DFT results

* an In dangling bond (backed by two As and two O) with Si in place of the In near the interface of Al2O3 on In-terminated InAs(001), 1.0 Å into the InAs from interface 1, the upper cation-terminated (001) face of InAs against Al2O3: HSE06 (remark: one site in one model; this method missed its lab check) isotropic Si-29 hyperfine coupling of the atom with the most spin (charge state +1) -688.7 MHz